Calculated properties

ordered CuSi0.5Ge0.5O3 [No. 25] was studied in rev-vdW-DF2 (remark: doubtful: the cells may be in different spin or electronic states, so their differences needn't come from the stated change), where its energy of mixing ΔE_mix (reference states: CuSiO3 and CuGeO3, both in space group Pmma) equals 18.46 meV atom⁻¹.